Computed values

DFT (r2SCAN) gives ordered Ta0.5Nb0.5Pt7 (space group P4/mmm, tetragonal) a worst-axis ρ0λ of 15.1 ×10⁻¹⁶ Ω m². DFT (r2SCAN) predicts that La2CdIn5 (space group I4/mmm) has a worst-axis ρ0λ of 17.0 ×10⁻¹⁶ Ω m². DFT (r2SCAN) predicts that the Ta-Mo-Fe compound TaMoFe (space group P4/nmm, tetragonal) has a worst-axis ρ0λ of 36.3 ×10⁻¹⁶ Ω m². DFT (r2SCAN) gives Nb2VCo9 (space group P4/mmm) a worst-axis ρ0λ of 25.3 ×10⁻¹⁶ Ω m² and a transport spin polarization Pt of -34 %. DFT (r2SCAN) predicts that uranium vanadium nitride (UVN2) (space group Pnma, orthorhombic) has a worst-axis ρ0λ of 91.8 ×10⁻¹⁶ Ω m². DFT (r2SCAN) gives the Sc-Pt-Ga compound Sc3PtGa3 (space group C2/m, monoclinic) a worst-axis ρ0λ of 39.7 ×10⁻¹⁶ Ω m². DFT (r2SCAN) predicts that Sr3Si5 (space group Fdd2) has a worst-axis ρ0λ of 232 ×10⁻¹⁶ Ω m². DFT (r2SCAN) gives the Hf-Pd-In compound HfPd12In3 (space group P4/mmm, tetragonal) a worst-axis ρ0λ of 30.5 ×10⁻¹⁶ Ω m². DFT (r2SCAN) predicts that scandium magnesium hafnium phosphide (Sc2MgHfP4) (space group P2/m, monoclinic) has a worst-axis ρ0λ of 59.8 ×10⁻¹⁶ Ω m². DFT (r2SCAN) predicts that the Hf-Fe-Co compound Hf2FeCo (space group P4/mmm, tetragonal) has a worst-axis ρ0λ of 12.4 ×10⁻¹⁶ Ω m² and a transport spin polarization Pt of 56 %. DFT (r2SCAN) predicts that the Ca-Al-Bi compound Ca6Al2Bi (space group Immm, orthorhombic) has a worst-axis ρ0λ of 59.1 ×10⁻¹⁶ Ω m². DFT (r2SCAN) predicts that the Mg-Rh-Sn compound Mg2Rh3Sn (space group Cmmm, orthorhombic) has a worst-axis ρ0λ of 19.6 ×10⁻¹⁶ Ω m². DFT (r2SCAN) predicts that RbV5Se8 (space group C2/m) has a worst-axis ρ0λ of 348 ×10⁻¹⁶ Ω m² and a transport spin polarization Pt of 100 %. DFT (r2SCAN) gives the Y-Sc-Ni-Al compound YScNi2Al4 (space group Amm2, orthorhombic) a worst-axis ρ0λ of 29.5 ×10⁻¹⁶ Ω m². DFT (r2SCAN) predicts that the Zr-Co-Ga compound ZrCo6Ga6 (space group Immm, orthorhombic) has a worst-axis ρ0λ of 114 ×10⁻¹⁶ Ω m². DFT (r2SCAN) gives the Fe-Ag-Zn compound FeAgZn6 (space group P4/mmm, tetragonal) a worst-axis ρ0λ of 31.6 ×10⁻¹⁶ Ω m². r2SCAN+rVV10 gives barium yttrium telluride (Ba3YTe4) (space group Cmmm, orthorhombic) a worst-axis ρ0λ of 42.8 ×10⁻¹⁶ Ω m². DFT (r2SCAN) gives copper nickel cobalt sulfide (CuNi2Co3S8) (space group R3m, rhombohedral) a worst-axis ρ0λ of 33.7 ×10⁻¹⁶ Ω m². DFT (r2SCAN) predicts that the Sr-Au-In compound Sr2Au3In6 (space group P-62m, hexagonal) has a worst-axis ρ0λ of 39.5 ×10⁻¹⁶ Ω m². DFT (r2SCAN) predicts that the Y-Cu-Ga compound Y2Cu6Ga (space group P-3m1, trigonal) has a worst-axis ρ0λ of 16.0 ×10⁻¹⁶ Ω m². DFT (r2SCAN) gives barium silver germanide (BaAg6Ge2) (space group P4/mmm, tetragonal) a worst-axis ρ0λ of 17.1 ×10⁻¹⁶ Ω m². DFT (r2SCAN) gives the Nb-V-Fe compound NbV4Fe5 (space group P4/mmm, tetragonal) a worst-axis ρ0λ of 17.8 ×10⁻¹⁶ Ω m² and a transport spin polarization Pt of 44 %. DFT (r2SCAN) predicts that the Sc-Cu-In compound ScCu9In2 (space group R-3m, rhombohedral) has a worst-axis ρ0λ of 13.2 ×10⁻¹⁶ Ω m². DFT (r2SCAN) predicts that SrMo2Si2C (space group P4/mmm) has a worst-axis ρ0λ of 45.1 ×10⁻¹⁶ Ω m².